Computed values

compound & symmetry & functional & result \\
\hline
YAlSi & Cmcm & DFT (r2SCAN) & average formation energy E_f for a vacancy set 1.79 eV \\
HfTi₄N₆ & Cmcm & DFT (r2SCAN) & modulus of elasticity in shear 169 GPa; elastic modulus (E) 419 GPa \\